| Crystal | Space group | Method | Lowest optical-branch frequency at the BZ center (negative for an imaginary mode) [cm^-1] |
|---|---|---|---|
| Zr₄NbN₅ | I4/mmm | MACE-MPA-0 (machine-learned potential) | 80.06 |